DFT results

Formula, Case, Theory, Remark, "EB(Ta 4f7/2) (EF = 0, calibrated to one experimental line) [eV]"
"bare cubic TaN(100), distorted", "surface Ta atom (bonded to H and 5 N; 0.6 Å below the adsorbate-free surface's top heavy atom; one of 3 alike) beside intact adsorbed Si2H6, coverage 0.65 per nm²", RPBE ΔSCF on r2SCAN+rVV10 geometries, "its lab check passed, but had no case like this; the thin slab distorts; the surface is metastable, as it has a lower form; the slab is probably too thin, so it may be 0.4 eV off; its calibration, in a metal, may not carry over; at best metastable, as a reacted form is lower", 23.64